[r²SCAN] LaNiCuZn (R3m): mean La Bader volume = 23.5 Å³, mean Ni Bader volume = 17.4 Å³, mean Cu Bader volume = 17.2 Å³, mean Zn Bader volume = 16.5 Å³